| Compound | Space group | Functional | Result |
|---|---|---|---|
| rhombohedral RbGdS2 | R-3m, #166 | r2SCAN+rVV10 | average second-order on-site IFC of Rb atoms 39 N/m; average second-order on-site IFC of Gd atoms 133 N/m; average second-order on-site IFC of S atoms 91 N/m |
| C2H7GdO8S | P-1 | r2SCAN+rVV10 | average second-order on-site IFC of Gd atoms 220 N/m; average second-order on-site IFC of H atoms 247 N/m; average second-order on-site IFC of C atoms 871 N/m; average second-order on-site IFC of O atoms 427 N/m; average second-order on-site IFC of S atoms 1231 N/m |
| Ag4Sn3Se8 | R-3m | r2SCAN+rVV10 | average second-order on-site IFC of Ag atoms 55 N/m; average second-order on-site IFC of Sn atoms 123 N/m; average second-order on-site IFC of Se atoms 96 N/m |
| monoclinic SrCo2O4 | P21/m, #11 | r2SCAN+U | average second-order on-site IFC of Sr atoms 155 N/m; average second-order on-site IFC of Co atoms 465 N/m; average second-order on-site IFC of O atoms 246 N/m |
| Mn6OF11 | C2 | r2SCAN+U | average second-order on-site IFC of Mn atoms 179 N/m; average second-order on-site IFC of O atoms 122 N/m; average second-order on-site IFC of F atoms 89 N/m |
| monoclinic Rb2MnP2S6 | P21/c, #14 | r2SCAN+rVV10 | average second-order on-site IFC of Rb atoms 23 N/m; average second-order on-site IFC of Mn atoms 70 N/m; average second-order on-site IFC of P atoms 392 N/m; average second-order on-site IFC of S atoms 143 N/m |
| monoclinic Ca4DyO(BO3)3 | Cm, #8 | r2SCAN | average second-order on-site IFC of Ca atoms 143 N/m; average second-order on-site IFC of Dy atoms 228 N/m; average second-order on-site IFC of B atoms 626 N/m; average second-order on-site IFC of O atoms 291 N/m |
| monoclinic UBr2Cl2 | C2/m, #12 | r2SCAN+rVV10 | average second-order on-site IFC of U atoms 214 N/m; average second-order on-site IFC of Br atoms 66 N/m; average second-order on-site IFC of Cl atoms 76 N/m |
| YBiF6 | Fm-3m | r2SCAN | average second-order on-site IFC of Y atoms 277 N/m; average second-order on-site IFC of Bi atoms 234 N/m; average second-order on-site IFC of F atoms 78 N/m |
| orthorhombic Ca2ZnSb2 | Ibam, #72 | r2SCAN+rVV10 | average second-order on-site IFC of Ca atoms 57 N/m; average second-order on-site IFC of Zn atoms 84 N/m; average second-order on-site IFC of Sb atoms 90 N/m |
| tetragonal SmRuSi | P4/nmm, #129 | r2SCAN | average second-order on-site IFC of Sm atoms 90 N/m; average second-order on-site IFC of Ru atoms 224 N/m; average second-order on-site IFC of Si atoms 161 N/m |
| tetragonal ZnAl2GeN4 | I-42m, #121 | r2SCAN | average second-order on-site IFC of Zn atoms 177 N/m; average second-order on-site IFC of Al atoms 341 N/m; average second-order on-site IFC of Ge atoms 461 N/m; average second-order on-site IFC of N atoms 332 N/m |
| Tb2CuGe4O12 | P-1 | r2SCAN | average second-order on-site IFC of Tb atoms 248 N/m; average second-order on-site IFC of Cu atoms 206 N/m; average second-order on-site IFC of Ge atoms 581 N/m; average second-order on-site IFC of O atoms 268 N/m |
| Rb2LiLa(BO3)2 | P21/c | r2SCAN | average second-order on-site IFC of Rb atoms 41 N/m; average second-order on-site IFC of Li atoms 99 N/m; average second-order on-site IFC of La atoms 212 N/m; average second-order on-site IFC of B atoms 620 N/m; average second-order on-site IFC of O atoms 287 N/m |
| tetragonal Mg2CdZnSe4 | I-42m, #121 | r2SCAN+rVV10 | average second-order on-site IFC of Mg atoms 101 N/m; average second-order on-site IFC of Cd atoms 90 N/m; average second-order on-site IFC of Zn atoms 97 N/m; average second-order on-site IFC of Se atoms 122 N/m |
| Cs2CoO3 | Cmce | r2SCAN+U | average second-order on-site IFC of Cs atoms 39 N/m; average second-order on-site IFC of Co atoms 429 N/m; average second-order on-site IFC of O atoms 160 N/m |
| tetragonal HfZr3O8 | I-42m, #121 | r2SCAN | average second-order on-site IFC of Hf atoms 329 N/m; average second-order on-site IFC of Zr atoms 323 N/m; average second-order on-site IFC of O atoms 220 N/m |
| trigonal BiTiRuO6 | P312, #149 | r2SCAN | average second-order on-site IFC of Bi atoms 119 N/m; average second-order on-site IFC of Ti atoms 257 N/m; average second-order on-site IFC of Ru atoms 539 N/m; average second-order on-site IFC of O atoms 186 N/m |
| tetragonal Ru4Al3B2 | P4/mmm, #123 | r2SCAN | average second-order on-site IFC of Ru atoms 284 N/m; average second-order on-site IFC of Al atoms 158 N/m; average second-order on-site IFC of B atoms 170 N/m |
| rhombohedral NiRuF6 | R-3, #148 | r2SCAN+U | average second-order on-site IFC of Ni atoms 218 N/m; average second-order on-site IFC of Ru atoms 691 N/m; average second-order on-site IFC of F atoms 148 N/m |
| PdAsS | P213 | r2SCAN | average second-order on-site IFC of Pd atoms 143 N/m; average second-order on-site IFC of As atoms 167 N/m; average second-order on-site IFC of S atoms 128 N/m |
| orthorhombic HgCdS2 | Pna21, #33 | r2SCAN+rVV10 | average second-order on-site IFC of Hg atoms 70 N/m; average second-order on-site IFC of Cd atoms 96 N/m; average second-order on-site IFC of S atoms 121 N/m |
| Cs5Nb2S4Cl9 | Immm | r2SCAN+rVV10 | average second-order on-site IFC of Cs atoms 31 N/m; average second-order on-site IFC of Nb atoms 342 N/m; average second-order on-site IFC of S atoms 203 N/m; average second-order on-site IFC of Cl atoms 59 N/m |
| trigonal Li2EuSiO4 | P3121, #152 | r2SCAN | average second-order on-site IFC of Li atoms 83 N/m; average second-order on-site IFC of Eu atoms 131 N/m; average second-order on-site IFC of Si atoms 713 N/m; average second-order on-site IFC of O atoms 258 N/m |
| tetragonal Nb2Co2GaSb | I-42d, #122 | r2SCAN | average second-order on-site IFC of Nb atoms 226 N/m; average second-order on-site IFC of Co atoms 210 N/m; average second-order on-site IFC of Ga atoms 149 N/m; average second-order on-site IFC of Sb atoms 242 N/m |
| orthorhombic Cs2S2 | Immm, #71 | r2SCAN+rVV10 | average second-order on-site IFC of Cs atoms 32 N/m; average second-order on-site IFC of S atoms 99 N/m |
| pyrochlore Lu2Ru2O7 | - | r2SCAN | average second-order on-site IFC of Lu atoms 180 N/m; average second-order on-site IFC of Ru atoms 464 N/m; average second-order on-site IFC of O atoms 210 N/m |
| hexagonal V3S4 | P63/m, #176 | r2SCAN | average second-order on-site IFC of V atoms 152 N/m; average second-order on-site IFC of S atoms 162 N/m |
| monoclinic Rb2CuV2O4(PO4)2 | P21/c, #14 | r2SCAN | average second-order on-site IFC of Rb atoms 31 N/m; average second-order on-site IFC of Cu atoms 228 N/m; average second-order on-site IFC of V atoms 720 N/m; average second-order on-site IFC of P atoms 975 N/m; average second-order on-site IFC of O atoms 324 N/m |
| monoclinic MgCdTeSe | Cc, #9 | r2SCAN+rVV10 | average second-order on-site IFC of Mg atoms 89 N/m; average second-order on-site IFC of Cd atoms 82 N/m; average second-order on-site IFC of Te atoms 104 N/m; average second-order on-site IFC of Se atoms 110 N/m |
| trigonal MnGeTeO6 | P312, #149 | r2SCAN+U | average second-order on-site IFC of Mn atoms 99 N/m; average second-order on-site IFC of Ge atoms 440 N/m; average second-order on-site IFC of Te atoms 777 N/m; average second-order on-site IFC of O atoms 256 N/m |
| orthorhombic TbB3O6 | Pbcn, #60 | r2SCAN | average second-order on-site IFC of Tb atoms 214 N/m; average second-order on-site IFC of B atoms 594 N/m; average second-order on-site IFC of O atoms 400 N/m |